DFT results

| crystal | system | method | remark | lower limit of log10 of the uptake rate on bare SiGe over that on SiO2 (400 °C) | lower limit of log10 of the uptake rate on bare SiGe over that on SiO2 (500 °C) | lower limit of log10 of the uptake rate on bare SiGe over that on SiO2 (600 °C) | upper limit of log10 of the uptake rate on bare SiGe over that on SiO2 (400 °C) | upper limit of log10 of the uptake rate on bare SiGe over that on SiO2 (500 °C) | upper limit of log10 of the uptake rate on bare SiGe over that on SiO2 (600 °C) |
|---|---|---|---|---|---|---|---|---|---|
| bare Si0.5Ge0.5(100), with buckled dimers (p(2×2)) versus amorphous SiO2 with 4.1 OH per nm² | initial uptake of Si2H6 with no inhibitor, precursor pressure of 10 Pa | transition-state theory on optB88-vdW//r²SCAN+rVV10 (no better than guessing on published processes) | r2SCAN+rVV10 missed its lab check on sticking probabilities; first steps on ideal surfaces, not a film's selectivity; one patch of a glass that a learned potential made; the limits are for a further step that takes 1 s or no time; the slab has a lower form; this approach missed its lab check on selectivity | 5.8 | 3.9 | 3.3 | 8.2 | 7.2 | 6.4 |